Calculated properties

crystal; space group; case; theory; result
ZrTl₂Br₆; R-3, rhombohedral; sheet, 3L; HSE06; theoretical minimum direct energy gap 3.700 eV
In₂GeTe; I-42d, tetragonal; (110) face, 9.0 Å thick film; PBEsol; theoretical minimum direct energy gap 0.806 eV
orthorhombic SnCaO₃; -; (100) face, 11.4 Å thick film; HISS+SOC; theoretical minimum direct energy gap 4.095 eV
Bi₂STeI₂; Pm, monoclinic; -; HISS+SOC; "theoretical minimum direct energy gap 1.237 eV; orientationally averaged effective hole mass (harmonic average) 1.308 m0"